{"compound": "Cs2HfPCl", "space_group": "P-6m2", "method": "LDA", "average volume per atom [A^3/atom]": 36.4}
{"compound": "TiBiFe2O6", "space_group": "R3", "method": "MACE-MPA-0 (machine-learned potential)", "remark": "not the ground state", "elastic modulus C44 [GPa]": 21.01}
{"compound": "Al6As2PSb3", "space_group": "P31m", "method": "HSE06", "calculated Eg^dir [eV]": 0.896}
{"compound": "monoclinic GaAl2P3", "space_group": "Cc", "method": "HSE06@PBE", "calculated band gap [eV]": 2.30}
{"compound": "monoclinic SiCO4", "space_group": "C2", "method": "PBE", "ΔEf [eV atom⁻¹]": -1.82}
{"compound": "cubic Ni4SiGeO8", "space_group": "F-43m", "method": "PBE", "highest spin moment of any atom [μ_B]": 1.567, "direction-averaged hole mass mh (harmonic mean) [m₀]": 1.615}
{"compound": "orthorhombic K4Sb3", "space_group": "Cmcm", "method": "PET-OMat-S (machine-learned potential)", "ΔEf [eV atom⁻¹]": -0.42}
{"compound": "orthorhombic HfSnO4", "space_group": "Cmmm", "method": "PBEsol", "a-axis lattice constant [Å]": 6.774, "unit-cell edge length b [Å]": 6.825, "lattice parameter c [Å]": 3.195, "mass density [g/cm^3]": 8.122, "⟨dNN⟩ [Å]": 2.073, "shortest Hf nearest-neighbour distance [Å]": 2.068}
{"compound": "trigonal Hf3SnSe8", "space_group": "P-3m1", "method": "LDA", "density of states N(E) averaged over approximately EF ± 0.4 eV [states/eV per atom]": 0.197}
{"compound": "rock-salt TiC", "space_group": "Fm-3m", "method": "PBEsol", "remark": "without LO-TO splitting", "maximum zone-center phonon frequency (no LO-TO splitting) [cm-1]": 539}
{"compound": "LiAgSe", "space_group": "P4/nmm", "system": "-2% biaxial strain in the (001) plane", "method": "PBE0", "calculated Eg^dir [eV]": 2.664}
{"compound": "SnGeC14", "space_group": "P-4m2", "system": "at 8 GPa", "method": "PBE", "volumetric change [%]": -2.593}
{"compound": "rhombohedral Ni3TeO6", "space_group": "R3", "system": "-2% biaxial strain in the (0001) plane", "method": "MACE-MPA-0 (machine-learned potential)", "E_strain [meV/atom]": 9.522, "mean biaxial stress (tension positive) [GPa]": -7.262}
{"compound": "tetragonal ScAlN2", "space_group": "P4/mmm", "method": "PET-MAD-S 1.6 (machine-learned potential)", "average volume per atom [A^3/atom]": 10.0}
{"compound": "inverse Heusler Mn2CoAl", "space_group": "F-43m", "system": "+2.4% biaxial strain in the (001) plane, other dimensions held", "method": "PBEsol", "remark": "doubtful; without LO-TO splitting", "maximum zone-center phonon frequency (no LO-TO splitting) [cm-1]": 357}
{"compound": "cubic perovskite KSnI3", "space_group": "Pm-3m", "system": "on the lattice of RbSnI3", "method": "GW (G₀W₀@PBE)", "calculated Eg^dir [eV]": 0.862}